DFT results

According to r²SCAN ΔSCF on r²SCAN+rVV10 geometries, a surface Ti atom (bonded to 5 N, and to Cl of the adsorbate; 0.1 Å below the adsorbate-free surface's top heavy atom; one of 3 alike) beside intact adsorbed SiHCl3 on pristine TiN (100) facet (adsorbed at a surface density of 0.86 × 10¹⁴ per cm²) (remark: its lab check passed, but had no case like this; at best metastable, as a reacted form is lower) has a Ti 2p3/2 binding energy shift relative to the substrate peak of 0.00 eV, a Ti 2p3/2 initial-state shift vs. the substrate line of 0.08 eV and a final-state contribution to the Ti 2p3/2 core-level shift relative to the substrate peak of -0.08 eV.